Computed values

With PET-MAD-S 1.6 (machine-learned potential), we obtain for BiInAg in Imm2 a formation energy of 0.1 eV per atom.
With DFT (LDA), we obtain for a (110) slab of CoFe3B2 in Fmm2 (film thickness 7.2 Å) a work function of 4.4 eV.
With PBE+D3(BJ), we obtain for tantalum incorporated on the tungsten sublattice in MoWS4 in P-6m2 (1/4 substitution) a substitution energy of -0.6 eV.
With PET-OMat-S (machine-learned potential), we obtain for In substituting for Ge (site 2 of 2) in Ge3N4 in P31c (1 in 12) a substitution energy of 2.3 eV.
Calculations on a (10-10) slab of hafnium monosilicide (HfSi) in P63/mmc (film thickness 12.9 Å) with WC yield a density of states within about 0.2 eV of the Fermi level of 0.264 states/eV per atom.
Calculations on a free-standing 2D crystal of InBi2SbTe6 in Cm (thickness of 2 layers) with PBE+D3(BJ) yield a calculated band gap of 0.4 eV.
Calculations on a (100) slab of PdPtGe2 in Pmn21 (film thickness 7.3 Å) with DFT-PBEsol yield a density of states within about 0.2 eV of the Fermi level of 0.431 states/eV per atom.
With DFT-r2SCAN, we obtain for a (10-10) slab of aluminium sulfide (Al2S3) in R-3c (film thickness 5.2 Å) a calculated smallest direct gap of 3.530 eV. In the lab, bulk Al2S3 (P61) shows a band gap of 4.1 eV.
Calculations on Ti3CN2 in I4/mmm with RPBE yield a density of states within about 0.2 eV of the Fermi level of 0.347 states/eV per atom.
With HSE06@PBE, we obtain for a (100) slab of matlockite-type BaFI (film thickness 11.5 Å) an electron affinity of 1.3 eV.
With PET-OMAD-S (machine-learned potential), we obtain for a (010) slab of magnesium silicon phosphide (MgSiP2) in Pna21 (film thickness 12.1 Å) a surface energy of 0.8 J/m².
Calculations on a free-standing 2D crystal of H2P2ZrO6 in P-3m1 (thickness of 2 layers) with DFT-PBEsol yield an electron affinity of 2.4 eV.